1. ordered Hg0.25Zn0.75S (P-4m2): DFT (PBEsol) softest optical mode frequency at q = 0 (negative if unstable) 29.13 cm-1, mean κ_lat (T = 300 K) 3.570 W/(m·K), phonon thermal conductivity κ_ph in the plane normal to c at room temperature 4.538 W/(m·K), c-axis phonon thermal conductivity κ_ph at room temperature 1.634 W/(m·K), isotropic average of the lattice thermal conductivity tensor at room temperature in the absence of isotopic disorder 3.711 W/(m·K)
2. Nb4TiN5 (Amm2): DFT (PBEsol) softest optical mode frequency at q = 0 (negative if unstable) 200.6 cm-1, λ 0.208, electronic mean free path ℓ at room temperature 7.824 nm
3. ordered TiSi0.5Ge0.5 (Pmmm): DFT (PBEsol) softest optical mode frequency at q = 0 (negative if unstable) 90.57 cm-1
4. CuCdGaS3 (Cm), -1.5% biaxial strain in the (001) plane: DFT (PBEsol) softest optical mode frequency at q = 0 (negative if unstable) 55.33 cm-1
5. Y2SiAlC (P4/mmm): DFT (PBEsol) softest optical mode frequency at q = 0 (negative if unstable) 92.69 cm-1
6. HfNbTiN3 (P312): DFT (PBEsol) softest optical mode frequency at q = 0 (negative if unstable) 132.8 cm-1
7. ZrVAs (I4/mmm): HSE06 hybrid DFT softest optical mode frequency at q = 0 (negative if unstable) 122.1 cm-1
8. wurtzite CdSe (P63mc), +2% biaxial strain in the (10-10) plane, other dimensions held: DFT-LDA softest optical mode frequency at q = 0 (negative if unstable) 36.82 cm-1
9. wurtzite indium monoantimonide, -1.5% equibiaxial strain in (0001): PET-OMAD-S (machine-learned potential) softest optical mode frequency at q = 0 (negative if unstable) 30.07 cm-1, mean κ_lat (T = 300 K) 8.848 W/(m·K), phonon thermal conductivity κ_ph in the plane normal to c at room temperature 8.119 W/(m·K), c-axis phonon thermal conductivity κ_ph at room temperature 10.31 W/(m·K), isotropic average of the lattice thermal conductivity tensor at room temperature in the absence of isotopic disorder 8.883 W/(m·K); vs observed: InSb (F-43m): thermal conductivity 18 W/(m K) (1e+17 carriers per cm³, 273 K, n-type); unstrained InSb (zincblende, F-43m): thermal conductivity 17 W/(m K) (298 K)
10. Ti4Co7Ni (P2/m), pressure: 10 GPa: DFT (PBEsol) softest optical mode frequency at q = 0 (negative if unstable) -56.32 cm-1
11. MoSi2-type Zr2Pd, [110]–[001] shear strain: +3%: r2SCAN meta-GGA softest optical mode frequency at q = 0 (negative if unstable) 109.3 cm-1
12. ordered Hf0.5Zr0.5Rh2 (F-43m): DFT (PBEsol) softest optical mode frequency at q = 0 (negative if unstable) -93.63 cm-1
13. Mo2RuNi (Cmmm): MACE-MPA-0 (machine-learned potential) softest optical mode frequency at q = 0 (negative if unstable) 74.99 cm-1
14. SrLaAg2As2 (P-3m1): DFT (PBEsol) softest optical mode frequency at q = 0 (negative if unstable) 75.49 cm-1, phonon-limited basal-plane resistivity at room temperature 46.48 μΩ-cm, phonon-induced electrical resistivity in the c direction at room temperature 167.2 μΩ-cm, λ 0.343, electronic mean free path ℓ at room temperature 5.081 nm
15. Ca2MgPd2 (Immm), +0.8% equibiaxial strain in (001): DFT (PBEsol) softest optical mode frequency at q = 0 (negative if unstable) 96.28 cm-1
16. ordered Cd0.2Hg0.4Zn0.4Se (R3m), +3.6% equibiaxial strain in (0001): DFT (PBEsol) softest optical mode frequency at q = 0 (negative if unstable) 19.36 cm-1
17. RaIn2Br6 (R3): HSE06+D3(BJ) softest optical mode frequency at q = 0 (negative if unstable) 24.46 cm-1
18. In4As3Bi (Amm2): GFN1-xTB (tight binding) softest optical mode frequency at q = 0 (negative if unstable) -27.47 cm-1
19. PdIn2F6 (Fm-3m): r2SCAN meta-GGA softest optical mode frequency at q = 0 (negative if unstable) 21.88 cm-1, birefringence (n_e − n_o) 0.000
20. spinel MgTi2O4: r2SCAN meta-GGA softest optical mode frequency at q = 0 (negative if unstable) 183.7 cm-1
21. ordered In0.2Al0.8P0.8Sb0.2 (R3m), under uniaxial strain of +1.5% in the [11-20] direction: PET-OMat-S (machine-learned potential) softest optical mode frequency at q = 0 (negative if unstable) 36.51 cm-1
22. LiO (dilithium peroxide) (P4_2/mnm), under uniaxial strain of +0.8% in the [100] direction: DFT (PBEsol) softest optical mode frequency at q = 0 (negative if unstable) 115.8 cm-1
23. Mg2NF (I41/amd), -1% biaxial strain in the (110) plane: DFT (PBEsol) softest optical mode frequency at q = 0 (negative if unstable) 112.3 cm-1, mean κ_lat (T = 300 K) 15.86 W/(m·K), phonon thermal conductivity κ_ph in the plane normal to c at room temperature 18.12 W/(m·K), c-axis phonon thermal conductivity κ_ph at room temperature 11.35 W/(m·K), isotropic average of the lattice thermal conductivity tensor at room temperature in the absence of isotopic disorder 16.19 W/(m·K)
24. Mg2Sr (Fd-3m): SevenNet-l3i5 (machine-learned potential) softest optical mode frequency at q = 0 (negative if unstable) 86.67 cm-1
25. TiCuAl5 (P4/mmm): EAM (force field) (remark: doubtful: it relaxed to a cell whose proportions differ from the given one's by over 8%) softest optical mode frequency at q = 0 (negative if unstable) 93.18 cm-1
26. FeCo2PdN (P4/mmm): SevenNet-0 (machine-learned potential) softest optical mode frequency at q = 0 (negative if unstable) 93.63 cm-1
27. WNbZrSnS8 (P-1): DFT (PBEsol) softest optical mode frequency at q = 0 (negative if unstable) 47.48 cm-1
28. Hf4SnPN2 (P-6m2): HSE06 hybrid DFT softest optical mode frequency at q = 0 (negative if unstable) 71.38 cm-1
29. Nb2W3Ta4 (P-3m1): DFT (PBEsol) softest optical mode frequency at q = 0 (negative if unstable) 93.17 cm-1
30. ordered Zn0.5Cd0.5Se (Pmc2_1): PET-OMat-S (machine-learned potential) softest optical mode frequency at q = 0 (negative if unstable) 37.30 cm-1
31. LaYIr2B2N2 (P4mm): PET-OMat-S (machine-learned potential) softest optical mode frequency at q = 0 (negative if unstable) 87.53 cm-1
32. InGa4AlSb6 (P3m1), under uniaxial strain of -3% in the [11-20] direction: r2SCAN meta-GGA softest optical mode frequency at q = 0 (negative if unstable) 27.53 cm-1